Task: estimate the HSE result for Ti on Hf's site next to interstitial H in monoclinic HfO2 (P21/c) (net spin 0 μB at charge +1 and 1 μB at charge 0, in a metastable form at charge +1) (remark: the host also self-traps holes; such energies were too low in their lab check).
Answer: vertical luminescence energy for valence-band hole capture, initial defect charge 0 2.27 eV and vertical photoionization energy for hole emission from charge state +1 4.35 eV

Q: What does r²SCAN give for Ti-site Fe in anatase titanium dioxide (spin-polarized, total moment 3 μB at charge state +1 and 4 μB at charge state 0) (remark: the same atoms are lower as another defect; such energies were too low in their lab check)?
A: The vertical PL energy, conduction band electron captured by the defect at q = +1 is 0.68 eV and the vertical absorption energy for exciting an electron from the defect at charge 0 to the conduction band is 2.44 eV.

Q: What does r²SCAN give for Mg on Si's site next to Si on N's site in β-Si3N4 (P63/m) (on the N site with 3 Si neighbours at a mean 1.73 Å, net spin 1 μB at charge 0 and 0 μB at charge -1, in a metastable form at charge -1) (remark: such energies were too low in their lab check)?
A: The vertical PL energy, conduction band electron captured by the defect at q = 0 is 0.80 eV, the vertical absorption energy for exciting an electron from the defect at charge -1 to the conduction band is 2.47 eV, the vertical luminescence energy for valence-band hole capture, initial defect charge -1 is 2.52 eV and the vertical photoionization energy for hole emission from charge state 0 is 4.19 eV.

Task: estimate the HISS result for interstitial N in monoclinic ZrO2 (P21/c) (net spin 1 μB at charge -2 and 0 μB at charge -3) (remark: one charge is never the lowest (negative U); the host also self-traps holes; such values missed their lab check).
Answer: vertical luminescence energy for valence-band hole capture, initial defect charge -3 1.64 eV and vertical photoionization energy for hole emission from charge state -2 5.40 eV

Task: estimate the DD-r²SCAN result for Hf-site Ta in ordered Hf0.5Zr0.5O2 (Pc, monoclinic) (spin-polarized, total moment 0 μB at charge state +1 and 1 μB at charge state 0) (remark: such values missed their lab check).
Answer: vertical PL energy, conduction band electron captured by the defect at q = +1 0.44 eV and vertical absorption energy for exciting an electron from the defect at charge 0 to the conduction band 2.32 eV

Q: What does HISS give for Zn-site Si complexed with a H interstitial in wurtzite zinc oxide (P6_3mc, hexagonal) (spin-polarized, total moment 1 μB at charge state +2 and 0 μB at charge state +1) (remark: one charge is never the lowest (negative U); the pair isn't bound at some charges; such values missed their lab check)?
A: The vertical PL energy, conduction band electron captured by the defect at q = +2 is 0.28 eV and the vertical photoionization energy for hole emission from charge state +2 is 3.18 eV.

Task: estimate the HISS result for In-site Tc in bixbyite indium oxide (on In bonded to 6 O at 2.18 Å on average, magnetization 2 μB per cell at charge +2 and 3 μB per cell at charge +1, not the lowest-energy form at charge +2) (remark: such values missed their lab check).
Answer: vertical PL energy, conduction band electron captured by the defect at q = +2 1.46 eV and vertical absorption energy for exciting an electron from the defect at charge +1 to the conduction band 3.51 eV

Q: What does HSE give for a vacancy of Mg in MgO (Fm-3m) (net spin 2 μB at charge 0 and 1 μB at charge -1) (remark: such energies were too low in their lab check)?
A: The vertical PL energy, conduction band electron captured by the defect at q = 0 is 4.59 eV and the vertical photoionization energy for hole emission from charge state 0 is 1.95 eV.

Task: estimate the HSE result for a C interstitial complexed with a F interstitial in diamond cubic silicon (Fd-3m, cubic) (spin-polarized, total moment 1 μB at charge state 0 and 0 μB at charge state -1) (remark: such energies were too low in their lab check).
Answer: vertical PL energy, conduction band electron captured by the defect at q = 0 0.29 eV, vertical absorption energy for exciting an electron from the defect at charge -1 to the conduction band 0.50 eV, vertical luminescence energy for valence-band hole capture, initial defect charge -1 0.64 eV and vertical photoionization energy for hole emission from charge state 0 0.85 eV

Task: estimate the HISS result for O-site S complexed with a H interstitial in α-quartz silica (total magnetization (μB): 0 for q = +1, 1 for q = 0, metastable minimum for q = 0) (remark: a lower electronic state was found; one charge is never the lowest (negative U); such values missed their lab check).
Answer: vertical PL energy, conduction band electron captured by the defect at q = +1 0.16 eV, vertical absorption energy for exciting an electron from the defect at charge 0 to the conduction band 7.28 eV, vertical luminescence energy for valence-band hole capture, initial defect charge 0 1.70 eV and vertical photoionization energy for hole emission from charge state +1 8.82 eV

Q: What does DD-r²SCAN give for Sn-site Hg in cassiterite (tin dioxide) (spin-polarized, total moment 1 μB at charge state +1 and 2 μB at charge state 0) (remark: such values missed their lab check)?
A: The vertical PL energy, conduction band electron captured by the defect at q = +1 is 2.03 eV, the vertical absorption energy for exciting an electron from the defect at charge 0 to the conduction band is 3.88 eV, the vertical luminescence energy for valence-band hole capture, initial defect charge 0 is 0.11 eV and the vertical photoionization energy for hole emission from charge state +1 is 1.96 eV.

Q: What does HISS give for Ga-site Pd in CuAu-I ordered In0.5Ga0.5As (P-4m2, tetragonal) (spin-polarized, total moment 1 μB at charge state 0 and 0 μB at charge state -1) (remark: such values missed their lab check)?
A: The vertical PL energy, conduction band electron captured by the defect at q = 0 is 0.37 eV, the vertical absorption energy for exciting an electron from the defect at charge -1 to the conduction band is 0.69 eV, the vertical luminescence energy for valence-band hole capture, initial defect charge -1 is 0.25 eV and the vertical photoionization energy for hole emission from charge state 0 is 0.58 eV.

Task: estimate the HISS result for Sn on Ga's site next to a vacancy of Ga in zinc-blende GaAs (F-43m) (net spin 1 μB at charge -1 and 0 μB at charge -2) (remark: such values missed their lab check).
Answer: vertical PL energy, conduction band electron captured by the defect at q = -1 0.66 eV, vertical absorption energy for exciting an electron from the defect at charge -2 to the conduction band 1.25 eV, vertical luminescence energy for valence-band hole capture, initial defect charge -2 0.47 eV and vertical photoionization energy for hole emission from charge state -1 1.05 eV

Task: estimate the HISS result for Ga-site Si complexed with a Ga vacancy in monoclinic IGZO (InGaZnO4) (P2/m, monoclinic) (no cation disorder, net spin moment per supercell 1 μB in charge state +1 and 0 μB in charge state 0) (remark: one charge is never the lowest (negative U); such values missed their lab check).
Answer: vertical PL energy, conduction band electron captured by the defect at q = +1 0.19 eV, vertical absorption energy for exciting an electron from the defect at charge 0 to the conduction band 3.46 eV, vertical luminescence energy for valence-band hole capture, initial defect charge 0 0.58 eV and vertical photoionization energy for hole emission from charge state +1 3.86 eV

Q: What does HSE give for a C vacancy complexed with a H interstitial in 4H-silicon carbide (P6_3mc, hexagonal) (C k-site, spin moment 1 μB at q = +2, 0 μB at q = +1, not the ground-state structure at q = +2 but a metastable one) (remark: one charge is never the lowest (negative U); such energies were too low in their lab check)?
A: The vertical PL energy, conduction band electron captured by the defect at q = +2 is 1.65 eV and the vertical photoionization energy for hole emission from charge state +2 is 1.49 eV.

Q: What does r²SCAN give for Al-site As in α-alumina (spin-polarized, total moment 0 μB at charge state +2 and 1 μB at charge state +1) (remark: one charge is never the lowest (negative U); such energies were too low in their lab check)?
A: The vertical PL energy, conduction band electron captured by the defect at q = +2 is 2.05 eV, the vertical absorption energy for exciting an electron from the defect at charge +1 to the conduction band is 5.92 eV, the vertical luminescence energy for valence-band hole capture, initial defect charge +1 is 1.23 eV and the vertical photoionization energy for hole emission from charge state +2 is 5.10 eV.